First-principles data

[HISS] tetragonal Au4In2SnSb (space group I4/mmm, #139), (100) surface, thickness t = 8.4 Å (remark: doubtful: it includes the strain energy of another functional's geometry): surface energy = 0.4 J/m2
[HSE06] CoGa2 (space group I4/mmm), (100) surface, 4.0 Å film (remark: doubtful: it includes the strain energy of another functional's geometry): surface energy = 1.3 J/m2